Calculations on Mo substituting for Nb (MoNb) in CaNb$_{2}$Ru$_{3}$ in No. 123 (sublattice concentration 1/8) with hybrid DFT (HSE06) yield a substitution energy of 1.80 eV.
Calculations on W substituting for Hf (WHf) (14-fold site) in Hf$_{4}$NiGe$_{4}$ in No. 12 (sublattice concentration 1/12) with r2SCAN+rVV10+SOC (remark: doubtful: it includes the strain energy of another functional's geometry) yield a substitution energy of 2.43 eV.
With GAM, we obtain for Ga substituting for Ta (GaTa) in cubic KTO (sublattice concentration 1/8) a substitution energy of 6.69 eV.
With PET-OMat-S+D3(BJ) (machine-learned potential), we obtain for As substituting for S (AsS) in CsLiFeS$_{2}$ in No. 67 (sublattice concentration 1/12) a substitution energy of 1.90 eV.
With MACE-MPA-0 (machine-learned potential), we obtain for Ca substituting for Nb (CaNb) in A15 Nb$_{3}$Pt (sublattice concentration 1/24) a substitution energy of 2.07 eV.
Calculations on vanadium substituting for Ge in quartz-type germania (sublattice concentration 1/9) with SCAN (remark: doubtful: it includes the strain energy of another functional's geometry) yield a substitution energy of -1.98 eV.
With DFT (r2SCAN), we obtain for Sb substituting for P in LaPS in Pnma (1 in 8) a substitution energy of 0.54 eV.
Calculations on Pb substituting for Zr (PbZr) in Hf$_{3}$Zr$_{3}$NbN$_{8}$ in No. 166 (sublattice concentration 1/6) with DFT-PBEsol yield a substitution energy of 6.86 eV.
With DFT (r2SCAN), we obtain for Li substituting for Ag (LiAg) in AuAgIn$_{4}$ in No. 123 (sublattice concentration 1/4) a substitution energy of -0.14 eV.
With rSCAN, we obtain for Bi substituting for Se (BiSe) in KLi$_{2}$SbSe$_{4}$ in No. 121 (sublattice concentration 1/16) (remark: doubtful: it includes the strain energy of another functional's geometry) a substitution energy of 1.92 eV.
With DFT (r2SCAN), we obtain for Ni substituting for Zn (14-fold site) in LaPd4Zn8 in C2/m (1 in 16) a substitution energy of 0.31 eV.
With rMS-RPBEl, we obtain for Cd substituting for Hg (CdHg) in Hg$_{4}$ZnSeTe$_{4}$ in No. 82 (sublattice concentration 1/12) (remark: doubtful: it includes the strain energy of another functional's geometry) a substitution energy of -0.53 eV.
Calculations on Ca substituting for Y (5-fold site) in Y5Ir3 in Cc (1 in 20) with DFT (r2SCAN) yield a substitution energy of 0.56 eV.
With hybrid DFT (HSE06), we obtain for W substituting for Ta (WTa) in Bi$_{3}$TaO$_{7}$ in No. 20 (sublattice concentration 1/4) (remark: doubtful: it includes the strain energy of another functional's geometry) a substitution energy of 3.58 eV.
With hybrid DFT (HSE06), we obtain for Mg substituting for Sn (MgSn) in AuInSn in No. 131 (sublattice concentration 1/8) (remark: doubtful) a substitution energy of -0.85 eV.
Calculations on As substituting for Ge (AsGe) in Mg$_{4}$Ir$_{2}$GeSi in No. 187 (sublattice concentration 1/4) with DFT (r2SCAN) yield a substitution energy of -0.04 eV.